(O₂)_i in a-InGaZnO₄ (3 K/ps quench), at a site beside a void where it rests at charge 0 as a triplet O2 molecule, with O bonded to no metal, and O bonded to no metal, Fermi level at the conduction band minimum, against O2 gas | HSE06 hybrid DFT (remark: a learned potential made the glass; not checked against measurements, and a related check on crystals missed; without dispersion; one site in one model; includes a lasting rearrangement of the glass) | E^f (q = -1): 0.76 eV | E^f (q = -2): 0.63 eV
F_O in amorphous In-Ga-Zn-O (In:Ga:Zn = 3:2:1), at an O site originally bonded to Ga at 1.97 Å, In at 2.12 Å, In at 2.19 Å, In at 2.22 Å, Fermi level at the conduction band minimum, against ½F2 and ½O2 | HSE06 hybrid DFT (remark: a learned potential made the glass; not checked against measurements; one site in one model) | E^f (q = +1): -1.09 eV | E^f (q = -1): 1.71 eV
CH₂CHCHCH₂O_ads on ruthenium (101̄5) | RPBE//rev-vdW-DF2 (remark: the same calculation in rev-vdW-DF2 missed its lab check) | formation energy E_f with respect to gaseous CH₄, H₂O and H₂: 3.70 eV
Cu(CF3C(O)CC(CF3)O)(vtms) adsorbed on Al-terminated θ-CuAl2(001), vtms: vinyltrimethylsilane, SiC5H12 | RPBE//rev-vdW-DF2 (remark: the same calculation in rev-vdW-DF2 missed its lab check) | formation energy (against Cu(s), CH4(g), SiH4(g), H2O(g), HF(g) and H2(g)): 14.54 eV
single hydrogen atom at an oxygen vacancy site in amorphous In-Ga-Zn oxide, cation ratio In:Ga:Zn = 1:1:4, mean over 3 sites with 1 Ga + 2 Zn around the site, Fermi level at the conduction band minimum, against ½O2 and ½H2 | HSE06 hybrid DFT (remark: a learned potential made the glass; not checked against measurements) | E^f (q = +1): 3.51 eV
CHCCH adsorbed on the Co/Si-terminated CoSi₂(110) surface | RPBE//rev-vdW-DF2 (remark: the same calculation in rev-vdW-DF2 missed its lab check) | formation energy with CH₄(g) and H₂(g) as reference states: 4.88 eV
adsorbate cyclo[CH(SiI₂)CHCHCHCH] on a Ti₅Si₃(0001) slab with Si and Ti both in the terminating layer | r2SCAN+rVV10//rev-vdW-DF2 (remark: the same calculation in rev-vdW-DF2 missed its lab check; the surface itself rearranges; run without spin, with rev-vdW-DF2's change with spin added; the program warned about an electronic state) | E_form using HI, SiH₄, CH₄ and H₂ gases as references: 1.93 eV
CH₂CCH/PtSi(011), Si-terminated, axes b < a < c | RPBE//rev-vdW-DF2 (remark: the same calculation in rev-vdW-DF2 missed its lab check) | formation energy with CH₄(g) and H₂(g) as reference states: 4.31 eV
CH3N(CH2)CHCHN(CH2)CH2 adsorbed on Ni-terminated δ-Ni2Si(100) (axes b < a < c) | rev-vdW-DF2 (remark: this method missed its lab check) | formation energy E_f with respect to gaseous CH₄, NH₃ and H₂: 5.94 eV
F_i in a-In-Ga-Zn-O (In:Ga:Zn = 1:2:1), at a site where it rests at charge -1 as a fluoride ion, with F bonded to Ga at 1.90 Å, Ga at 2.10 Å, Fermi level at the conduction band minimum, against ½F2 | HSE06 (relaxed in HSE06) (remark: a learned potential made the glass; not checked against measurements; one site in one model; includes a lasting rearrangement of the glass) | E^f (q = -1): -3.42 eV
an O vacancy near the interface of amorphous SiO2 on amorphous InGaZnO4 (model 2), 6.6 Å into the amorphous InGaZnO4 from interface 1, at a site bonded to 3 Ga + 1 In, Fermi level at the VBM of amorphous InGaZnO4, against O2 molecules | HSE06 hybrid DFT (remark: one site in one model; not checked against measurements) | defect formation energy E_f for q = +1: 2.75 eV | defect formation energy E_f for q = 0: 4.73 eV
interstitial O₂ molecule in amorphous In-Ga-Zn oxide (In:Ga:Zn = 2:1:2), at a site beside a void where it rests at charge 0 as a triplet O2 molecule, with O bonded to Zn at 2.45 Å, and O bonded to no metal, Fermi level at the conduction band minimum, against O2 gas | r2SCAN meta-GGA (remark: a learned potential made the glass; not checked against measurements, and a related check on crystals missed; without dispersion; one site in one model) | E^f (q = -1): 0.70 eV | E^f (q = -2): 0.59 eV
CH₂CH adsorbed on the Si-terminated NiSi₂(111) surface | RPBE//rev-vdW-DF2 (remark: the same calculation in rev-vdW-DF2 missed its lab check) | formation energy with CH₄(g) and H₂(g) as reference states: 2.42 eV
Rh(cyclo[C(CHCH3)CHCHCHCH])(cod) adsorbed on Rh(111), cod: 1,5-cyclooctadiene | RPBE//rev-vdW-DF2 (remark: the same calculation in rev-vdW-DF2 missed its lab check; some starts fell apart, so it may be short-lived) | formation energy, ΔE_form, using solid Rh, CH₄ gas and H₂ gas as references: 17.54 eV
F interstitial in amorphous In₂O₃, at a site where it rests at charge -1 as a fluoride ion, with F bonded to In at 2.20 Å, In at 2.31 Å, Fermi level at the conduction band minimum, against ½F2 | DD-PBE0 (remark: a learned potential made the glass; not checked against measurements; one site in one model) | E^f (q = -1): -3.10 eV
SiHOC(CH₃)(CHC(CH₃)(O)) adsorbed at the Ni/Si-terminated (111) face of NiSi | rev-vdW-DF2 (remark: this method missed its lab check) | E_form using CH₄, H₂O, SiH₄ and H₂ gases as references: 2.72 eV